Computed values

With r2SCAN+rVV10, we obtain for SrYAgTe3 (P21/m, monoclinic) an electrons per atom (filled shells, Ag 4d) of 9.9, a band centre from the valence band top (filled shells, Ag 4d) of -4.29 eV, an electrons per atom (filled shells, Y 4d) of 1.9, an electrons per atom (filled shells, Te 5s) of 1.8, a band centre from the valence band top (filled shells, Te 5s) of -10.81 eV and an electrons per atom (filled shells, Te 5p) of 4.9.

Calculations on Li2Sn3Br8 (C2/m, monoclinic) with r2SCAN+rVV10 yield an electron density of states mass of 0.66 m_e, an effective density of conduction states at 300 K of 1.4e+19 per cm³, a distance to the next conduction band of 0.59 eV, a hole mass of 1.4 m_e, a hole density of states mass of 2.3 m_e and an effective density of valence states at 300 K of 8.5e+19 per cm³.